First-principles data

SCAN+rVV10 run on tetragonal silver cadmium aluminum selenide AgCd2AlSe4 (space group I-42m) finished: effective mass of electrons = 0.12 mₑ
MACE-MPA-0 (machine-learned potential) run on monoclinic Co-Cu compound CoCu7 (space group P21/m), (010)-oriented surface, d_slab = 3.7 Å finished: surface energy = 1.6 J m-2